Calculated properties

We ran r²SCAN shifted to the HSE06 gap on In1 Nb1 O4 [Pnc2, #30] and found that its refractive index n (λ → ∞) is 2.14, its high-frequency dielectric constant is 4.56, its optical constant n at 589 nm is 2.19, its birefringence Δn at long wavelengths is 0.131, its birefringence at 589 nm is 0.144 and its Abbe's number is 29.
When Ba2 H1 I1 O1 [C2/m, #12] is calculated with r²SCAN+rVV10 shifted to the HSE06 gap, the refractive index n (λ → ∞) is 1.91, the high-frequency dielectric constant is 3.66, the optical constant n at 589 nm is 1.96, the birefringence Δn at long wavelengths is 0.034, the birefringence at 589 nm is 0.038 and the Abbe's number is 26.
When F7 In3 Np1 [Cm, #8] is calculated with r²SCAN shifted to the HSE06 gap, the refractive index n (λ → ∞) is 1.87, the high-frequency dielectric constant is 3.49, the optical constant n at 589 nm is 1.96, the birefringence Δn at long wavelengths is 0.140, the birefringence at 589 nm is 0.182 and the lowest photon energy with direct absorption coefficient α_dir ≥ 1 μm⁻¹ is 2.69 eV.
When As1 Ba1 Be1 H1 [P4/nmm, #129] is calculated with r²SCAN shifted to the HSE06 gap, the refractive index n (λ → ∞) is 2.70, the high-frequency dielectric constant is 7.32, the optical constant n at 589 nm is 3.06, the birefringence Δn at long wavelengths is 0.127, the birefringence at 589 nm is 0.158 and the lowest photon energy with direct absorption coefficient α_dir ≥ 1 μm⁻¹ is 1.87 eV.
When C14H20Cl2N4O4 [P-1] is calculated with r²SCAN+rVV10 shifted to the HSE06 gap, the refractive index n (λ → ∞) is 1.77, the high-frequency dielectric constant is 3.12, the optical constant n at 589 nm is 1.83, the birefringence Δn at long wavelengths is 0.495, the birefringence at 589 nm is 0.616 and the Abbe's number is 13.
When Rb3BiNp2Te6 [C2/m] is calculated with r²SCAN+rVV10 shifted to the HSE06 gap, the refractive index n (λ → ∞) is 2.61, the high-frequency dielectric constant is 6.80, the optical constant n at 589 nm is 2.97, the birefringence Δn at long wavelengths is 0.281, the birefringence at 589 nm is 0.590 and the lowest photon energy with direct absorption coefficient α_dir ≥ 1 μm⁻¹ is 2.36 eV.
When Br8 Ge2 Tl1 V1 [P-3, #147] is calculated with r²SCAN+U+rVV10 shifted to the HSE06 gap, the refractive index n (λ → ∞) is 2.21, the high-frequency dielectric constant is 4.90, the optical constant n at 589 nm is 2.43, the birefringence Δn at long wavelengths is 0.002, the birefringence at 589 nm is 0.121 and the lowest photon energy with direct absorption coefficient α_dir ≥ 1 μm⁻¹ is 2.19 eV.
When Ba2 H1 O6 Ru1 [Cm, #8] is calculated with r²SCAN shifted to the HSE06 gap, the refractive index n (λ → ∞) is 2.40, the high-frequency dielectric constant is 5.78, the optical constant n at 589 nm is 2.46, the birefringence Δn at long wavelengths is 0.315, the birefringence at 589 nm is 0.362 and the lowest photon energy with direct absorption coefficient α_dir ≥ 1 μm⁻¹ is 1.41 eV.